At the TASK on r2SCAN geometries level, diamond (Fd-3m) with Tl on 1.56% of the C sites (2.8×10²¹ cm⁻³) (periodic array of neutral dopants, at the undoped r2SCAN lattice, no spin-orbit coupling) (remark: not checked against measurements; the valence band edge is ill-defined) shows a shift due to doping of the lowest-energy majority-spin level arising from the splitting of the valence band maximum (VBM) of -0.799 eV, a spectral weight w of the lowest-lying sublevel of the majority-spin valence-band edge of 58 %, a shift of the second-lowest majority-spin VBM-derived level upon doping of 1.156 eV and a majority-spin spectral weight carried by the second-lowest level arising from the splitting of the valence band maximum (VBM) of 36 %.
According to r2SCAN, Pb-doped 4H-SiC (P6₃mc, 1.3×10²¹ cm⁻³, 2.78% of C sites substituted) (ordered neutral h-site dopants, 4 Si neighbors, undoped-host lattice (r2SCAN), site sym. 3m, w/o SOC) (remark: not checked against measurements; another form is close in energy, and other methods may prefer it) has an energy of the lowest VBM-derived level in the doped crystal relative to the undoped VBM of -0.211 eV, a share of the valence-band-edge spectral weight in the lowest split level of 78 %, an energy of the second-lowest VBM-derived level in the doped crystal relative to the undoped VBM of 1.554 eV and a weight of the second-lowest split VBM level in the spectral function of 15 %.
According to TASK on r2SCAN geometries, MgZnO2 (Pmc21) with Sb on 3.12% of the Zn sites (6.6×10²⁰ cm⁻³) (ordered alloy, periodic array of neutral dopants, at the undoped r2SCAN lattice, site symmetry m, no spin-orbit coupling) (remark: not checked against measurements; another form is close in energy, and other methods may prefer it) has an energy of the lowest VBM-derived level in the doped crystal relative to the undoped VBM of -0.075 eV, a share of the valence-band-edge spectral weight in the lowest split level of 35 %, an energy of the second-lowest VBM-derived level in the doped crystal relative to the undoped VBM of 0.031 eV and a weight of the second-lowest split VBM level in the spectral function of 57 %.
According to TASK on r2SCAN geometries, GaN (P63mc) with P on 1.39% of the N sites (6.1×10²⁰ cm⁻³) (periodic array of neutral dopants, at the undoped r2SCAN lattice, no spin-orbit coupling) (remark: not checked against measurements) has an energy of the lowest VBM-derived level in the doped crystal relative to the undoped VBM of -0.154 eV, a share of the valence-band-edge spectral weight in the lowest split level of 31 %, an energy of the second-lowest VBM-derived level in the doped crystal relative to the undoped VBM of 0.153 eV and a weight of the second-lowest split VBM level in the spectral function of 63 %.
At the r2SCAN level, GaAlAs2 (P-4m2) with Cd on 3.12% of the Ga sites (3.4×10²⁰ cm⁻³) (ordered alloy, periodic array of neutral dopants, at the undoped r2SCAN lattice, no spin-orbit coupling) (remark: not checked against measurements) shows an energy of the lowest VBM-derived level in the doped crystal relative to the undoped VBM of -0.300 eV, a share of the valence-band-edge spectral weight in the lowest split level of 13 %, an energy of the second-lowest VBM-derived level in the doped crystal relative to the undoped VBM of 0.082 eV and a weight of the second-lowest split VBM level in the spectral function of 86 %.
At the LAK on r2SCAN+rVV10 geometries level, Ti-doped 2H-WSe2 (P63/mmc) with 4.17% of W sites substituted (6.7×10²⁰ cm⁻³) (bulk layered material, ordered neutral dopants, lattice constants fixed at pristine r2SCAN+rVV10 values, SOC neglected) (remark: not checked against measurements; its carriers are neither clearly free nor bound; the valence band edge is ill-defined) shows a doping-induced shift of the lowest level of the split valence band edge (minority spin) of -0.439 eV, a spectral weight of the lowest VBM-derived level (minority spin) of 23 %, a shift of the second-lowest minority-spin VBM-derived level upon doping of 0.269 eV and a spectral weight of the second-lowest VBM-derived level (minority spin) of 75 %.
According to HSE06 on r2SCAN geometries, MgZnO2 (Pmc21) with Hf on 12.5% of the Mg sites (2.6×10²¹ cm⁻³) (ordered alloy, periodic array of neutral dopants, at the undoped r2SCAN lattice, site symmetry m, no spin-orbit coupling) (remark: not checked against measurements; the host is distorted throughout the cell) has an energy of the lowest VBM-derived level in the doped crystal relative to the undoped VBM of -0.441 eV, a share of the valence-band-edge spectral weight in the lowest split level of 32 %, an energy of the second-lowest VBM-derived level in the doped crystal relative to the undoped VBM of 0.014 eV and a weight of the second-lowest split VBM level in the spectral function of 41 %.
According to TASK on r2SCAN geometries, the 3C polytype of SiC (F-43m) with zinc substituting for 6.25% of the carbon at a dopant density of 3.0×10²¹ cm⁻³ (regularly spaced neutral dopants, constrained to the pristine r2SCAN cell, no SO coupling) (remark: not checked against measurements; the valence band edge is ill-defined) has a shift due to doping of the lowest-energy majority-spin level arising from the splitting of the valence band maximum (VBM) of -0.563 eV, a spectral weight w of the lowest-lying sublevel of the majority-spin valence-band edge of 64 %, a shift of the second-lowest majority-spin VBM-derived level upon doping of 1.751 eV and a majority-spin spectral weight carried by the second-lowest level arising from the splitting of the valence band maximum (VBM) of 30 %.